Computed values

Q: What does PET-OMat-S (machine-learned potential) give for orthorhombic InTaO4 in Cmmm (+4.5% shear strain between [010] and [100])?
A: The strain energy E_s is 2.463 meV/atom and the shear stress is 1.399 GPa.

Task: estimate the SCAN+rVV10 result for orthorhombic AgHSe in Aem2 (+2% biaxial strain in the (100) plane).
Answer: strain energy E_s 0.942 meV/atom and ⟨σ_∥⟩ (tension positive) 0.467 GPa

Q: What does PET-OMat-S (machine-learned potential) give for trigonal Pd3AgCu2 in P-3m1 (+2.4% shear strain between [11-20] and [0001])?
A: The strain energy E_s is 1.202 meV/atom and the shear stress is 1.080 GPa.

Task: estimate the LDA result for rhombohedral RbScTe2 in R-3m (-0.5% uniaxial strain along [1-100]).
Answer: strain energy E_s 0.128 meV/atom and uniaxial stress σ (positive in tension) -0.235 GPa

Q: What does r2SCAN+D3(BJ) give for monoclinic W2SnS3Se3 in Cm (+1.6% biaxial strain in the (001) plane, other dimensions held)?
A: The strain energy E_s is 6.368 meV/atom and the ⟨σ_∥⟩ (tension positive) is 2.860 GPa.

Task: estimate the SCAN+rVV10 result for IrAsTe in Pmn21 (-1% biaxial strain in the (100) plane).
Answer: strain energy E_s 4.095 meV/atom and ⟨σ_∥⟩ (tension positive) -3.305 GPa

Task: estimate the GGA-PBEsol result for YAl2 in P6/mmm (-1% biaxial strain in the (0001) plane) (remark: doubtful).
Answer: strain energy E_s 2.251 meV/atom

Task: estimate the MACE-MPA-0 (machine-learned potential) result for monoclinic Mg2CdZnSe4 in Cm (-0.8% biaxial strain in the (001) plane).
Answer: strain energy E_s 0.728 meV/atom and ⟨σ_∥⟩ (tension positive) -0.542 GPa